{"compound": "amorphous phase of Ta2O5", "system": "reaction Ta-O + HBr → Ta-Br + H-O of one molecule with one Ta-O bond, at one 2.01 Å bond picked for a low transition state, with the attacked Ta bonded to 5 O, and the leaving O to 3 Ta at angles of 100° and 141° to the bond", "method": "PBE0-D3(BJ) on r2SCAN+rVV10 geometries", "remark": "barely checked against measurements; a learned potential made the glass; probably about 0.2 eV too low, to judge by coupled cluster on molecules; the search is unsure in glasses with a metal; the attacked bond doesn't fully break", "ETS (vs. free gas + empty glass) [eV]": 0.66, "activation energy Ea from the lowest-energy pre-reaction state at the bond [eV]": 0.34}
{"compound": "hydrogenated a-SiC containing 42 atom % H (Si40C44H60 supercell)", "system": "reaction Si-H + HBr → Si-Br + H2 of one molecule with one Si-H bond, at one 1.49 Å bond picked for a low product, with the attacked Si bonded to 1 H and 3 C, and the leaving H to 1 Si", "method": "rev-vdW-DF2 on r2SCAN+rVV10 geometries", "remark": "barely checked against measurements; the glass is a bond-switching model; probably about 0.2 eV too low, to judge by coupled cluster on molecules", "ETS (vs. free gas + empty glass) [eV]": 0.70, "activation energy Ea from the lowest-energy pre-reaction state at the bond [eV]": 0.40}
{"compound": "amorphous phase of Al3O3N", "system": "reaction Al-N + NH3 → Al-NH2 + H-N of one molecule with one Al-N bond, at one 2.04 Å bond picked for a low transition state, with the attacked Al bonded to 1 O and 3 N, and the leaving N to 4 Al at angles of 107°, 110° and 112° to the bond", "method": "r2SCAN on r2SCAN+rVV10 geometries", "remark": "barely checked against measurements; a learned potential made the glass; other bonds change too; probably about 0.2 eV too low, to judge by coupled cluster on molecules; the search is unsure in glasses with a metal", "ETS (vs. free gas + empty glass) [eV]": 1.39}
{"compound": "a-Si:H supercell of composition H12Si108 (hydrogen atomic fraction 10%)", "system": "reaction Si-Si + HCl → Si-Cl + H-Si of one molecule with one Si-Si bond, at one 2.29 Å bond picked as typical, with the attacked Si bonded to 1 H and 3 Si, and the leaving Si to 4 Si at angles of 103°, 113° and 123° to the bond", "method": "r2SCAN+rVV10", "remark": "barely checked against measurements; a learned potential made the glass; some cells of the glass have a lower form; probably about 0.2 eV too low, to judge by coupled cluster on molecules; the attacked bond doesn't fully break", "ETS (vs. free gas + empty glass) [eV]": 1.08}